Relaxed structures from a DFT study of interstitial O near the interface of SiO2 on Si(111)

They can include metastable forms and reference structures, such as a clean host or a free molecule. Learned potentials proposed many of the starting structures, and made any amorphous part.

A periodic cell (H6O86Si182), relaxed in r2SCAN:
274
Lattice="11.5491 0 0 0 13.3358 0 -0.2515 0.7446 30.4363" pbc="T T T"
Si 9.499 3.594 0.517
Si 9.576 10.265 0.649
Si 11.439 0.286 0.688
Si 1.953 3.466 0.719
Si 0.035 6.916 0.728
Si 3.763 6.958 0.73
Si 1.852 10.289 0.713
Si 5.621 10.337 0.667
Si 3.777 0.403 0.775
Si 7.609 6.863 0.834
Si 5.675 3.607 0.852
Si 7.621 0.318 0.962
Si 11.444 2.52 1.402
Si 9.607 5.798 1.43
Si 7.591 9.174 1.35
Si 1.849 12.53 1.437
Si 1.903 5.733 1.474
Si 3.757 9.176 1.514
Si 11.486 9.156 1.48
Si 5.654 12.52 1.514
Si 9.562 12.465 1.504
Si 7.642 2.571 1.582
Si 5.655 5.832 1.585
Si 3.807 2.511 1.751
Si 11.466 2.509 3.795
Si 1.877 5.786 3.84
Si 9.587 5.811 3.806
Si 7.618 9.17 3.753
Si 11.478 9.158 3.834
Si 1.849 12.511 3.814
Si 7.647 2.531 3.921
Si 5.683 5.839 3.919
Si 3.775 9.171 3.862
Si 5.682 12.503 3.871
Si 9.56 12.482 3.855
Si 3.787 2.499 4.043
Si 9.567 1.379 4.633
Si 11.487 4.708 4.633
Si 1.85 8.028 4.605
Si 9.537 8.048 4.581
Si 5.709 8.076 4.634
Si 3.754 11.395 4.649
Si 7.619 11.373 4.609
Si 11.487 11.381 4.627
Si 1.816 1.378 4.655
Si 5.73 1.375 4.697
Si 3.777 4.731 4.73
Si 7.645 4.757 4.655
Si 1.83 1.371 7.016
Si 5.722 1.369 7.036
Si 9.563 1.377 6.991
Si 7.645 4.741 7.001
Si 11.486 4.712 6.987
Si 1.856 8.036 6.962
Si 9.548 8.048 6.96
Si 5.713 8.067 6.993
Si 3.767 11.387 7.007
Si 7.631 11.371 6.972
Si 11.48 11.38 6.982
Si 3.781 4.723 7.056
Si 7.644 0.249 7.78
Si 3.772 0.272 7.801
Si 11.462 0.253 7.806
Si 1.846 3.598 7.792
Si 5.726 3.607 7.775
Si 9.558 3.605 7.764
Si 11.478 6.941 7.755
Si 3.783 6.953 7.78
Si 7.628 6.956 7.796
Si 1.84 10.254 7.763
Si 5.702 10.283 7.782
Si 9.555 10.267 7.767
Si 1.853 3.598 10.14
Si 5.736 3.601 10.118
Si 9.56 3.606 10.112
Si -0.057 6.94 10.117
Si 3.785 6.939 10.127
Si 1.835 10.247 10.115
Si 5.708 10.277 10.139
Si 9.559 10.271 10.135
Si 7.637 13.582 10.132
Si 11.458 0.25 10.162
Si 3.778 0.269 10.165
Si 7.63 6.948 10.158
Si -0.084 2.487 10.903
Si 3.802 2.519 10.899
Si 7.652 2.469 10.895
Si 1.865 5.821 10.917
Si 5.696 5.813 10.919
Si 9.57 5.833 10.893
Si -0.085 9.145 10.948
Si 3.77 9.162 10.889
Si 7.637 9.177 10.934
Si 1.841 12.461 10.901
Si 5.71 12.49 10.947
Si 9.531 12.479 10.974
Si -0.076 2.486 13.245
Si 3.821 2.541 13.245
Si 7.67 2.461 13.243
Si 9.591 5.833 13.239
Si 3.765 9.158 13.227
Si 1.835 12.444 13.245
Si 1.881 5.817 13.28
Si 5.692 5.798 13.277
Si -0.096 9.136 13.325
Si 7.644 9.176 13.294
Si 5.711 12.487 13.314
Si 9.508 12.486 13.35
Si 1.89 1.37 13.858
Si 7.67 4.697 13.935
Si 5.722 1.404 14.033
Si -0.049 4.703 14.038
Si 5.698 8.048 13.951
Si 3.77 11.359 14.041
Si 9.576 1.386 14.132
Si 1.866 8.037 14.055
Si 9.517 8.014 14.134
Si -0.116 11.371 14.083
Si 3.772 4.727 14.187
Si 7.593 11.358 14.212
Si 1.932 1.343 16.141
Si 7.701 4.66 16.246
Si 5.692 8.042 16.263
Si 5.721 1.412 16.376
Si -0.015 4.71 16.387
Si 1.877 8.038 16.406
Si 3.741 11.343 16.388
Si 11.379 11.361 16.441
Si 9.608 1.405 16.526
Si 9.484 7.948 16.525
Si 3.773 4.726 16.63
Si 7.551 11.332 16.638
Si 3.804 13.584 17.045
Si 7.457 6.797 17.142
Si 1.769 10.272 17.115
Si 0.072 13.619 17.084
Si 1.817 3.446 17.169
Si 5.807 3.644 17.155
Si 9.617 3.677 17.246
Si -0.038 6.927 17.181
Si 7.61 13.647 17.197
Si 3.844 7.042 17.289
Si 5.556 10.149 17.288
Si 9.497 10.158 17.32
H 3.761 13.62 18.524
O 1.538 2.989 18.749
O 6.93 6.489 18.698
O 1.651 10.301 18.748
O 0.551 13.784 18.665
O 7.424 0.547 18.823
O 6.157 3.885 18.761
O 9.725 3.91 18.885
O 4.106 7.426 18.895
O 5.233 9.832 18.898
O 9.572 9.924 18.966
Si 0.165 6.821 19.512
Si 1.212 1.624 19.567
Si 6.568 5.196 19.634
Si 4.523 8.696 19.846
H 1.201 5.832 19.888
O 10.247 6.282 20.049
O 0.599 8.279 20.133
O 8 11.67 20.06
Si 9.516 4.829 20.216
Si 1.615 9.553 20.172
Si 8.045 13.277 20.171
O 2.556 1.074 20.276
Si 8.908 10.371 20.372
O 9.554 13.801 20.358
O 7.923 4.922 20.47
O 3.142 9.171 20.541
O 5.3 5.434 20.62
O 0.149 1.905 20.745
O 7.974 9.236 21.037
O 5.535 8.405 21.097
O 1.117 10.637 21.253
O 10.046 10.717 21.443
O 7.225 13.753 21.443
Si 10.653 0.895 21.456
O 10.135 4.158 21.528
O 4.783 1.325 21.569
Si 3.186 1.427 21.713
Si 6.68 9.133 22.005
Si -0.124 11.282 22.041
O -0.147 12.895 21.959
O 2.74 2.925 22.152
Si 5.187 5.552 22.228
Si 6.057 0.847 22.429
O 6.174 10.598 22.48
O 6.629 6.136 22.648
O 1.367 6.767 22.605
O 10.039 1.785 22.671
O 3.931 6.456 22.74
Si 10.445 3.355 22.88
O 2.65 13.739 22.857
O 5.152 4.111 22.95
H 0.581 7.164 22.985
O 0.442 3.466 23.244
O 6.614 2.016 23.376
O 7.068 8.438 23.44
O 5.645 12.963 23.376
Si 2.004 3.372 23.532
Si 2.558 6.32 23.613
O -0.018 10.826 23.574
Si 6.014 11.472 23.825
Si 7.01 6.917 23.995
Si 5.986 3.314 24.073
O 9.696 4.029 24.127
O 2.505 4.782 24.079
Si 2.262 0.678 24.414
O 8.418 6.355 24.597
O 2.316 2.268 24.67
O 7.364 11.438 24.733
O 0.746 13.561 24.674
O 7.209 4.091 24.765
O 4.796 11.006 24.773
O 2.286 10.865 24.948
H 9.861 13.046 24.866
Si 8.633 4.791 25.044
O 5.794 6.618 25.049
O 2.378 7.127 25.016
Si 0.708 10.564 24.981
O 4.938 2.954 25.245
O 0.581 8.999 25.307
O 3.31 13.229 25.36
Si 3.544 11.64 25.574
Si 11.101 13.036 25.635
Si 1.482 7.92 26.101
O 0.011 11.53 26.075
Si 7.561 11.885 26.278
O 7.526 13.505 26.338
O 9.085 4.707 26.598
Si 5.749 6.235 26.632
Si 5.064 3.231 26.832
O 8.953 11.293 26.858
O 10.939 13.966 26.936
O 5.804 4.667 27.014
O 0.355 7.116 26.975
O 7.079 6.965 27.149
O 2.499 8.581 27.178
O 6.383 11.32 27.21
O 3.775 11.424 27.164
O 4.392 6.776 27.292
O 8.464 2.371 27.45
Si 7.322 1.259 27.513
O 5.902 2.006 27.455
O 3.642 3.284 27.569
O 10.878 3.141 27.834
Si 9.346 3.666 27.82
O 10.627 9.361 27.776
O 1.54 1.79 27.916
Si -0.058 1.654 28.041
Si 3.803 8.09 28.005
O 4.951 9.222 27.959
Si 5.059 10.834 27.963
Si 10.921 7.783 28.086
Si 9.305 10.266 28.057
O 9.484 7.039 28.165
O 8.061 9.226 28.182
Si 7.974 7.615 28.287
Si 2.687 2.63 28.681
O 7.425 13.685 28.887
O 9.043 4.287 29.298
O 9.458 11.083 29.439
O 11.081 1.045 29.482
O 0.057 7.643 29.536
O 3.422 7.736 29.524
O 5.108 11.324 29.493
O 3.504 1.57 29.608
O 2.008 3.828 29.563
O 7.238 7.256 29.664
H 1.619 10.993 29.656
O 7.387 1.543 29.8
H 5.352 4.315 29.801

A periodic cell (H6O86Si182, charge +1, net moment 1 μB), relaxed in r2SCAN:
274
Lattice="11.5491 0 0 0 13.3358 0 -0.2515 0.7446 30.4363" pbc="T T T"
Si 0.206 0.472 0.523
Si 9.561 3.599 0.541
O 10.326 13.081 0.563
Si 7.447 0.177 0.661
Si 3.714 0.407 0.723
Si 2.004 3.538 0.722
Si 0.009 6.888 0.722
Si 3.756 6.936 0.711
Si 9.501 10.164 0.681
Si 1.805 10.266 0.694
Si 5.56 10.341 0.657
Si 5.69 3.571 0.813
Si 7.57 6.782 0.797
Si 7.513 9.089 1.31
Si 7.661 2.433 1.389
Si 11.531 2.599 1.439
Si 1.906 5.768 1.498
Si 9.589 5.786 1.465
Si 11.455 9.123 1.486
Si 3.722 9.155 1.486
Si 9.243 12.322 1.525
Si 1.879 12.492 1.457
Si 5.551 12.523 1.497
Si 5.633 5.781 1.573
Si 3.825 2.497 1.733
Si 7.593 9.137 3.719
Si 7.64 2.46 3.775
Si 11.478 2.492 3.805
Si 9.57 5.792 3.821
Si 3.757 9.144 3.838
Si 11.46 9.127 3.833
Si 1.843 12.492 3.817
Si 5.657 12.494 3.847
Si 9.523 12.467 3.844
Si 1.864 5.773 3.853
Si 5.675 5.811 3.902
Si 3.786 2.479 4.023
Si 9.555 1.367 4.601
Si 7.633 4.686 4.593
Si 11.479 4.691 4.644
Si 1.84 8.014 4.613
Si 9.515 8.032 4.583
Si 5.695 8.051 4.621
Si 7.59 11.344 4.591
Si 3.746 11.367 4.641
Si 11.466 11.361 4.602
Si 1.825 1.36 4.658
Si 5.738 1.361 4.668
Si 3.773 4.712 4.722
Si 1.827 1.352 7.014
Si 5.721 1.354 7.01
Si 9.55 1.363 6.963
Si 3.773 4.702 7.048
Si 7.632 4.697 6.954
Si 11.476 4.697 6.991
Si 1.845 8.021 6.965
Si 5.7 8.044 6.979
Si 9.53 8.031 6.957
Si 7.609 11.347 6.956
Si 3.759 11.363 6.998
Si 11.463 11.361 6.96
Si 7.64 0.23 7.765
Si 11.452 0.236 7.787
Si 3.775 0.255 7.786
Si 1.842 3.581 7.792
Si 5.721 3.587 7.767
Si 9.547 3.586 7.755
Si 3.775 6.934 7.778
Si 7.616 6.919 7.769
Si 11.467 6.927 7.756
Si 1.828 10.241 7.759
Si 5.692 10.259 7.782
Si 9.542 10.252 7.76
Si 1.847 3.584 10.138
Si 5.729 3.587 10.11
Si 9.55 3.591 10.103
Si -0.066 6.926 10.116
Si 3.778 6.922 10.124
Si 7.619 6.924 10.136
Si 1.825 10.233 10.111
Si 5.7 10.258 10.136
Si 9.549 10.256 10.129
Si 7.63 13.566 10.118
Si 11.448 13.571 10.145
Si 3.776 0.255 10.151
Si -0.09 2.472 10.896
Si 3.8 2.506 10.896
Si 7.647 2.455 10.892
Si 1.861 5.809 10.919
Si 5.692 5.798 10.92
Si 9.561 5.82 10.889
Si 3.764 9.146 10.889
Si 7.632 9.154 10.927
Si 1.839 12.451 10.89
Si 5.708 12.475 10.94
Si 11.457 9.132 10.952
Si 9.527 12.467 10.969
Si -0.083 2.474 13.237
Si 3.818 2.533 13.242
Si 7.663 2.451 13.239
Si 9.581 5.825 13.235
Si 3.76 9.142 13.227
Si 1.833 12.434 13.234
Si 1.876 5.807 13.281
Si 5.689 5.786 13.28
Si -0.102 9.121 13.329
Si 7.64 9.159 13.289
Si 5.707 12.476 13.306
Si 9.502 12.475 13.344
Si 1.89 1.362 13.853
Si 7.669 4.686 13.948
Si 5.72 1.394 14.033
Si -0.056 4.695 14.03
Si 5.698 8.036 13.963
Si 3.77 11.348 14.037
Si 9.573 1.377 14.13
Si 1.867 8.027 14.07
Si 9.512 8.004 14.148
Si -0.113 11.363 14.076
Si 3.771 4.72 14.196
Si 7.591 11.347 14.207
Si 1.93 1.338 16.135
Si 7.701 4.648 16.261
Si 5.692 8.033 16.277
Si 5.714 1.404 16.374
Si -0.023 4.71 16.375
Si 1.878 8.029 16.424
Si 3.741 11.333 16.382
Si 11.382 11.356 16.43
Si 9.599 1.4 16.522
Si 9.477 7.941 16.543
Si 3.772 4.726 16.64
Si 7.548 11.329 16.631
Si 3.803 13.573 17.043
Si 1.773 10.27 17.125
Si 0.069 13.616 17.074
Si 1.812 3.451 17.156
Si 5.807 3.634 17.168
Si 7.453 6.783 17.174
Si -0.039 6.92 17.19
Si 7.606 13.643 17.203
Si 9.627 3.67 17.264
Si 3.856 7.044 17.326
Si 5.561 10.146 17.299
Si 9.504 10.166 17.316
H 3.766 13.597 18.521
O 1.5 3.006 18.728
O 6.919 6.46 18.723
O 0.536 13.79 18.651
O 7.416 0.541 18.825
O 6.156 3.86 18.771
O 1.661 10.311 18.755
O 9.754 3.894 18.902
O 4.14 7.429 18.927
O 5.244 9.839 18.907
O 9.596 9.98 18.96
Si 1.194 1.637 19.547
Si 0.173 6.814 19.521
Si 6.57 5.16 19.662
H 1.217 5.831 19.89
Si 4.545 8.711 19.878
O 10.258 6.27 20.057
O 0.603 8.282 20.118
O 7.981 11.679 20.09
O 2.558 1.098 20.218
Si 9.536 4.813 20.237
Si 1.621 9.554 20.179
Si 8.043 13.288 20.181
O 9.565 13.787 20.335
Si 8.919 10.393 20.371
O 7.939 4.887 20.473
O 3.149 9.175 20.547
O 0.14 1.912 20.731
O 5.307 5.367 20.663
O 8.006 9.221 20.995
O 5.554 8.466 21.141
O 1.117 10.629 21.262
Si 10.651 0.893 21.442
O 4.807 1.376 21.477
O 10.047 10.735 21.453
O 7.256 13.818 21.455
Si 3.209 1.468 21.641
O 10.155 4.17 21.563
O -0.129 12.905 21.942
Si 6.758 9.136 22.025
Si -0.118 11.295 22.044
O 2.758 2.969 22.069
Si 5.195 5.513 22.274
Si 6.023 0.851 22.392
O 6.658 6.078 22.647
O 1.401 6.851 22.563
O 6.372 10.602 22.588
O 10.013 1.774 22.65
O 3.954 6.46 22.747
O 2.702 13.766 22.785
Si 10.468 3.325 22.893
H 0.613 7.248 22.94
O 5.11 4.102 23.061
O 0.471 3.352 23.234
O 5.553 12.919 23.243
O 7.191 8.383 23.41
O 6.503 1.95 23.453
Si 2.043 3.379 23.475
Si 2.558 6.356 23.589
O -0.017 10.861 23.583
Si 6.069 11.538 23.865
O 2.448 4.815 24.026
Si 7.076 6.875 23.973
Si 5.971 3.285 24.153
O 9.778 3.994 24.179
Si 2.352 0.7 24.351
O 2.47 2.289 24.59
O 8.461 6.3 24.616
O 0.825 13.61 24.618
O 7.267 4.036 24.71
O 4.857 10.992 24.781
O 7.351 11.768 24.848
O 2.32 10.87 24.905
O 5.832 6.633 25.006
O 2.368 7.155 24.997
Si 0.733 10.605 24.978
H 9.922 13.179 24.959
Si 8.665 4.734 25.055
O 0.581 9.048 25.328
O 3.378 13.223 25.298
O 5.042 2.999 25.442
Si 3.581 11.634 25.539
Si 11.214 13.126 25.639
Si 1.478 7.944 26.09
O 0.077 11.605 26.072
Si 7.563 11.969 26.446
O 9.018 4.604 26.629
Si 5.816 6.369 26.605
O 11.179 0.744 26.935
O 8.96 11.282 26.908
O 7.56 13.532 26.854
Si 5.282 3.408 26.985
O 6.052 4.834 27.041
O 0.353 7.136 26.958
O 7.055 7.27 27.071
O 3.775 11.423 27.137
O 4.412 6.81 27.242
O 2.494 8.586 27.181
O 6.384 11.238 27.249
O 1.815 2.163 27.538
O 6.116 2.247 27.713
O 11.034 3.295 27.704
O 3.916 3.585 27.796
O 10.656 9.39 27.827
Si 0.263 1.886 27.862
O 8.696 2.291 27.915
Si 9.482 3.695 27.885
Si 7.41 1.339 27.985
Si 3.782 8.071 28.012
Si 5.026 10.834 27.983
O 9.467 7.07 28.066
Si 10.915 7.791 28.069
O 4.899 9.229 28.072
Si 9.346 10.304 28.134
Si 7.983 7.677 28.293
O 8.113 9.281 28.402
Si 2.804 2.809 28.642
O 9.274 4.427 29.324
O 0.261 1.369 29.384
O 0.011 7.587 29.532
O 3.382 7.637 29.509
O 9.509 11.157 29.497
O 5.059 11.395 29.492
O 7.273 14.034 29.462
O 3.426 1.607 29.563
O 2.023 3.916 29.563
O 7.256 7.151 29.626
H 1.563 10.988 29.639
H 5.29 4.354 29.773

A periodic cell (H6O86Si182), relaxed in r2SCAN:
274
Lattice="11.5491 0 0 0 13.3358 0 -0.2515 0.7446 30.4363" pbc="T T T"
Si 7.966 0.384 0.428
Si 9.555 3.658 0.462
O 6.543 12.975 0.505
Si 11.457 0.264 0.677
Si 1.955 3.417 0.698
Si 0.055 6.917 0.724
Si 3.741 6.868 0.72
Si 5.492 10.191 0.706
Si 9.549 10.246 0.667
Si 1.812 10.259 0.724
Si 3.643 0.36 0.802
Si 5.683 3.566 0.791
Si 7.6 6.851 0.832
Si 7.705 2.529 1.378
Si 11.446 2.498 1.383
Si 9.625 5.824 1.414
Si 7.548 9.157 1.359
Si 1.884 5.669 1.458
Si 3.657 9.051 1.537
Si 11.458 9.135 1.495
Si 5.403 12.362 1.508
Si 9.6 12.448 1.475
Si 1.784 12.488 1.478
Si 5.657 5.782 1.573
Si 3.816 2.479 1.728
Si 7.659 2.469 3.765
Si 11.469 2.489 3.776
Si 1.876 5.756 3.828
Si 9.588 5.788 3.788
Si 7.607 9.143 3.754
Si 11.466 9.13 3.844
Si 1.833 12.479 3.837
Si 5.686 12.48 3.842
Si 9.55 12.477 3.824
Si 5.683 5.801 3.903
Si 3.757 9.129 3.874
Si 3.789 2.471 4.019
Si 1.817 1.358 4.643
Si 5.747 1.356 4.644
Si 9.562 1.366 4.597
Si 7.647 4.688 4.585
Si 11.486 4.685 4.622
Si 1.836 7.993 4.613
Si 5.702 8.039 4.627
Si 9.525 8.018 4.582
Si 3.756 11.365 4.635
Si 7.618 11.352 4.591
Si 11.462 11.356 4.626
Si 3.776 4.701 4.717
Si 7.646 4.696 6.949
Si 1.831 1.351 7.004
Si 5.733 1.351 6.994
Si 9.557 1.359 6.963
Si 3.782 4.697 7.045
Si 11.485 4.689 6.977
Si 1.848 8.008 6.967
Si 5.71 8.038 6.984
Si 9.542 8.021 6.959
Si 3.768 11.361 6.995
Si 7.632 11.35 6.957
Si 11.468 11.356 6.979
Si 9.555 3.582 7.749
Si 7.645 0.23 7.763
Si 11.457 0.235 7.785
Si 3.781 0.254 7.773
Si 1.846 3.577 7.784
Si 5.73 3.582 7.756
Si 3.78 6.927 7.776
Si 7.624 6.913 7.77
Si 11.471 6.914 7.758
Si 1.837 10.231 7.755
Si 9.548 10.241 7.767
Si 5.704 10.258 7.77
Si 3.785 0.254 10.144
Si 1.856 3.582 10.133
Si 5.741 3.583 10.104
Si 9.56 3.589 10.101
Si -0.058 6.919 10.12
Si 3.787 6.919 10.123
Si 7.629 6.92 10.139
Si 1.837 10.227 10.111
Si 9.558 10.249 10.136
Si 5.711 10.257 10.129
Si 7.639 13.567 10.117
Si 11.457 13.57 10.144
Si -0.084 2.47 10.892
Si 3.807 2.503 10.888
Si 7.655 2.453 10.89
Si 1.868 5.804 10.917
Si 5.698 5.793 10.915
Si 9.567 5.813 10.892
Si 3.775 9.142 10.886
Si 7.635 9.149 10.927
Si 1.844 12.447 10.883
Si 5.713 12.473 10.933
Si -0.084 9.126 10.951
Si 9.531 12.463 10.963
Si 7.675 2.45 13.241
Si -0.073 2.474 13.236
Si 3.826 2.531 13.237
Si 9.59 5.82 13.241
Si 3.775 9.141 13.228
Si 1.838 12.433 13.229
Si 1.888 5.805 13.281
Si 5.697 5.784 13.277
Si -0.092 9.119 13.332
Si 7.646 9.156 13.291
Si 5.716 12.475 13.302
Si 9.51 12.473 13.339
Si 1.896 1.359 13.847
Si 7.67 4.684 13.945
Si 5.725 1.392 14.024
Si -0.044 4.692 14.03
Si 5.705 8.029 13.969
Si 3.775 11.348 14.027
Si 9.584 1.372 14.128
Si 1.877 8.024 14.063
Si 9.516 8 14.144
Si -0.113 11.361 14.073
Si 3.779 4.715 14.194
Si 7.596 11.344 14.202
Si 1.941 1.339 16.131
Si 7.701 4.65 16.259
Si 5.705 8.029 16.291
Si 5.725 1.404 16.366
Si -0.005 4.705 16.377
Si 1.895 8.03 16.419
Si 3.746 11.337 16.373
Si 11.38 11.356 16.433
Si 9.623 1.395 16.526
Si 9.481 7.935 16.543
Si 3.787 4.724 16.645
Si 7.556 11.326 16.631
Si 3.81 13.575 17.036
Si 1.772 10.272 17.101
Si 0.091 13.612 17.087
Si 1.829 3.445 17.16
Si 5.814 3.627 17.175
Si 9.628 3.671 17.235
Si 7.456 6.773 17.193
Si -0.029 6.922 17.173
Si 7.617 13.643 17.184
Si 3.861 7.041 17.33
Si 5.558 10.15 17.286
Si 9.5 10.153 17.325
H 3.763 13.608 18.516
O 1.546 2.99 18.738
O 6.93 6.436 18.749
O 1.649 10.325 18.734
O 0.595 13.774 18.663
O 7.422 0.553 18.808
O 6.164 3.845 18.784
O 9.743 3.912 18.872
O 4.143 7.432 18.937
O 5.225 9.855 18.899
O 9.571 9.937 18.975
Si 0.15 6.843 19.503
Si 1.237 1.627 19.563
Si 6.581 5.134 19.687
H 1.176 5.858 19.915
Si 4.522 8.733 19.869
O 10.217 6.311 20.011
O 0.573 8.31 20.111
O 7.987 11.681 20.056
Si 9.545 4.832 20.203
Si 1.597 9.578 20.157
Si 8.047 13.288 20.155
O 2.59 1.115 20.287
O 9.568 13.789 20.323
Si 8.905 10.391 20.378
O 7.954 4.862 20.502
O 3.119 9.189 20.532
O 0.159 1.903 20.727
O 5.326 5.316 20.709
O 7.972 9.264 21.057
O 5.513 8.523 21.153
O 1.103 10.669 21.231
Si 10.645 0.91 21.432
O 7.241 13.784 21.429
O 10.262 4.196 21.483
O 10.038 10.751 21.452
O 4.827 1.439 21.573
Si 3.226 1.501 21.714
Si 6.69 9.218 22.048
Si -0.126 11.312 22.039
O -0.154 12.925 21.975
O 2.773 3.005 22.135
Si 5.205 5.52 22.314
Si 6.101 0.94 22.42
O 9.989 1.823 22.609
O 1.399 6.899 22.583
O 6.303 10.708 22.565
O 6.645 6.157 22.658
Si 10.478 3.366 22.838
O 3.943 6.455 22.753
O 2.7 13.813 22.866
H 0.623 7.32 22.96
O 5.15 4.158 23.193
O 6.723 2.105 23.336
O 0.461 3.328 23.269
O 5.644 13.077 23.378
Si 2.029 3.404 23.527
O 7.051 8.482 23.465
Si 2.552 6.384 23.602
O 0.007 10.854 23.569
Si 6.065 11.615 23.883
O 9.744 4.119 24.045
Si 7.03 6.955 23.994
O 2.404 4.853 24.06
Si 6.106 3.316 24.191
Si 2.327 0.75 24.431
O 8.469 6.443 24.559
O 2.458 2.341 24.671
O 0.795 13.676 24.693
O 7.316 4.159 24.83
O 4.843 11.08 24.787
H 9.907 13.105 24.826
O 2.321 10.907 24.927
O 7.365 11.727 24.855
Si 8.74 4.892 25.014
O 2.39 7.183 25.011
Si 0.739 10.615 24.976
O 5.83 6.624 25.057
O 0.6 9.058 25.331
O 5.215 2.767 25.425
O 3.341 13.268 25.384
Si 3.569 11.677 25.582
Si 11.137 13.109 25.615
Si 1.492 7.959 26.106
O 0.053 11.605 26.054
Si 7.573 12.008 26.439
O 9.326 4.891 26.528
Si 5.784 6.243 26.638
O 7.599 13.588 26.762
O 10.914 0.683 26.923
O 8.97 11.324 26.891
Si 5.2 3.201 26.986
O 0.358 7.152 26.967
O 5.849 4.686 27.054
O 7.119 6.974 27.144
O 8.485 2.649 27.236
O 2.513 8.59 27.194
O 3.779 11.425 27.169
O 4.413 6.774 27.277
O 6.388 11.357 27.302
O 3.724 3.236 27.61
Si 9.471 3.819 27.74
Si 7.527 1.491 27.79
O 1.58 1.796 27.819
O 10.95 3.178 27.839
O 10.646 9.395 27.793
O 6.038 2.118 27.853
O 4.971 9.211 27.935
Si -0.012 1.677 28.02
Si 3.822 8.08 28
Si 5.045 10.825 27.988
Si 10.943 7.816 28.097
Si 9.314 10.282 28.073
O 9.507 7.079 28.209
O 8.069 9.244 28.185
Si 7.988 7.635 28.297
Si 2.703 2.589 28.667
O 9.127 4.383 29.234
O 8.063 1.119 29.267
O 11.194 1.053 29.468
O 2.008 3.787 29.539
O 0.101 7.671 29.535
O 3.448 7.712 29.515
O 9.441 11.095 29.46
O 5.033 11.256 29.534
O 3.426 1.49 29.624
H 5.267 4.35 29.748
O 7.227 7.266 29.657
H 1.585 10.974 29.668
